Calculated properties

## thermal ALD recipe for CoSi2 on silicon-terminated CoSi2(111) with Co(iPr-dad)2 dosed before Si3H8, doses: 10 Pa for 2 s then 100 Pa for 10 s, with 5 s purges, iPr-dad: 1,4-diisopropyl-1,4-diazabutadiene
a mean-field microkinetic model on optB88-vdW//rev-vdW-DF2 (worse than guessing on published processes) results
remark: this model missed its lab check; growth from the precursor alone may be false; the model has no sink for the precursor's carbon, so any that stays limits growth; no growth of CoSi2, with solid Si3N4 favoured; that may be false, as this functional puts deposition too far uphill; not yet steady
net GPC (Co, 400 °C): 0.0057 atoms/nm²
net GPC (Si, 400 °C): 0.011 atoms/nm²